Calculated properties

compound & symmetry & case & functional & remark & result \\
\hline
amorphous In-Ga-Zn oxide (In:Ga:Zn = 3:2:1) & - & O atom (bonded to 2 In and 2 Zn; to 3 In and 1 Zn without the defect; 2.80 Å from the defect) at interstitial H (charge -1; as a hydroxyl; nearest metals Ga at 2.3 Å, Zn at 2.6 Å, In at 2.7 Å, Ga at 2.7 Å and Ga at 3.0 Å) & LAK on r2SCAN geometries & such values missed their lab check; a learned potential made the glass; it may ionize in a larger cell; metals trap two of the electrons, and in HSE06 such forms are almost never as stable as charge +1 & electric quadrupole coupling constant C_Q of the O-17 nucleus 2.59 MHz \\
ordered Hf0.5Zr0.5O2 & Pc & Hf-site Ta neighboring Zr-site Y, polar orthorhombic phase, Hf and Zr in alternate (001) planes, charge +1, spin 1/2, about C1 symmetry, nucleus: Hf with 7 O at 2.09 to 2.26 Å, 2.11 Å from the atom with the most spin & HSE06 hybrid DFT & a lower, rearranged state exists; the isotropic part lacks core polarization & ¹⁷⁷Hf principal hyperfine coupling constant (smallest in magnitude) -18.3 MHz; principal component of A(¹⁷⁷Hf) with the second-largest magnitude -18.6 MHz; ¹⁷⁷Hf HFC principal value A_ii (greatest in magnitude) -20.3 MHz \\
gaseous B(NMe2) & - & name: (dimethylamido)boron & binary-encounter-Bethe (BEB) theory on G0W0 levels//ωB97X-D3(BJ) & not checked against measurements & total cross section for ionization by electron impact at 10 eV 0.281 Å²; total cross section for ionization by electron impact at 12 eV 0.851 Å²; total cross section for ionization by electron impact at 15 eV 1.74 Å²; total cross section for ionization by electron impact at 20 eV 3.83 Å²; total cross section for ionization by electron impact at 30 eV 7.00 Å²; total cross section for ionization by electron impact at 50 eV 9.58 Å² \\
InAlP2 & P-4m2 & interstitial N, in the growth that favours it most, with chemical potentials relative to the elements of -1.76 eV for N & r2SCAN with HSE06 band edges & a lower state may be missing; not checked against measurements & E_f(q = +2, E_F = E_VBM) 3.48 eV; E_f(q = +1, E_F = E_VBM) 3.10 eV; E_f(q = 0, E_F = E_VBM) 3.52 eV; E_f(q = -1, E_F = E_VBM) 4.58 eV; E_f(q = -3, E_F = E_VBM) 9.76 eV; defect formation enthalpy with the Fermi energy at midgap 3.45 eV \\
Si3H8 adsorbed on the silicon-terminated (112) face of tetragonal WSi2 already covered with 14.5 fluorine atoms per square nanometer & - & 1.24 nm² surface supercell & rev-vdW-DF2 & the surface itself rearranges; the layer rearranges into a lower form than its reference; the layer has a lower arrangement that the search missed; may include a further rebuilding of the surface & length of the longest Si-H bond within the adsorbed species 1.50 angstrom; maximum Si–Si bond distance in the adsorbate 2.36 angstrom \\
amorphous In-Ga oxide (In:Ga = 1:5) & - & O atom (bonded to 3 Ga; 2.87 Å from the defect) at an O vacancy holding one H (charge -1; as H on metal; the missing O was bonded to 1 In and 2 Ga; nearest metals Ga at 1.8 Å, In at 2.1 Å, Ga at 2.1 Å, Ga at 3.4 Å and Ga at 3.6 Å) & HSE06 on r2SCAN geometries & such values missed their lab check; a learned potential made the glass; metals trap two of the electrons, and in HSE06 such forms are almost never as stable as charge +1 & electric quadrupole coupling constant C_Q of the O-17 nucleus 5.72 MHz \\
BP (F-43m) with Se on 6.25% of the P sites (2.7×10²¹ cm⁻³) & - & periodic array of neutral dopants, at the undoped r2SCAN lattice, no spin-orbit coupling & TASK on r2SCAN geometries & the same calculation in HSE06 missed its lab check & computed doping-induced band gap change between the host-like band edges -0.010 eV \\
4H-silicon carbide & - & Si-site Be neighboring C-site N, 4H polytype, charge -1, on the Si site with 4 C at 1.89 to 1.90 Å and the C site with 4 Si at 1.88 to 1.90 Å, atom: Si with 1 N at 1.82 Å and 3 C at 1.88 to 1.89 Å, 1.8 Å from the defect & r2SCAN ΔSCF & such values missed their lab check; the frozen core may make Si's shifts 10 to 20% too large & Si 2p XPS chemical shift vs. the equivalent site in the defect-free crystal 0.21 eV; Si 2p core-level shift with respect to the site-averaged pristine bulk value 0.19 eV; initial-state component of the silicon 2p XPS chemical shift, referenced to the same crystallographic site in the defect-free host 0.14 eV; ΔE_B(Si 2p) due to final-state effects (vs. the same site in the pristine host) 0.07 eV \\